Simulation summary

We ran MACE-MPA-0 (machine-learned potential) on SrCaZnN2 (space group Cmcm) and found that its E_f is -0.66 eV/atom.
We ran PBE+D3(BJ) on a 2D form of monoclinic S2Se2VZr (space group Pm) (2 layers thick) (remark: doubtful) and found that its work function Φ is 5.41 eV.
When NbCoPb (space group F-43m) is calculated with PBE, the E_f is 0.12 eV/atom.
We ran HSE06 on a 2D form of trigonal BrPZn2 (space group P3m1) (2 layers thick) and found that its calculated minimum direct band gap is 0.895 eV.
When orthorhombic BiO2SSc (space group Cmcm) is calculated with PBEsol (remark: doubtful: the cell and its end members may not have kept one structure), the mixing energy relative to Bi2O2S and Sc2O2S in the I4/mmm structure is 40.82 meV/atom.
When monoclinic Fe2InSb (space group P21) is calculated with PET-OMat-S (machine-learned potential), the bulk modulus B is 61 GPa.
When the neutral fluorine vacancy (V_F) in rhombohedral CdF6Pt (space group R-3) (32 atoms/cell) is calculated with r²SCAN, the net spin magnetic moment per cell is 1 Bohr magnetons and the maximum site-projected spin moment is 0.458 Bohr magnetons.
We ran HSEsol on silicon on the boron site (Si_B) in a sheet of boron nitride (dopant: Si, 11.1%) (remark: doubtful) and found that its ionization potential is 5.20 eV.
We ran HSE06 on a 2D form of indium monotelluride and found that its electron affinity (EA) is 3.79 eV.
We ran PBE+D4 on the (110) surface of AlN (space group Fm-3m) (5.7 Å film) (remark: doubtful: it includes the strain energy of another functional's geometry) and found that its surface energy per unit area is 3.61 J/m^2.
When a thin (001)-oriented layer of indium (film thickness ~13 Å) is calculated with PBE, the work function Φ is 3.91 eV.
When rhombohedral Al7As2P2Sb3 (space group R3m) is calculated with PBEsol, the E_f is -0.27 eV/atom.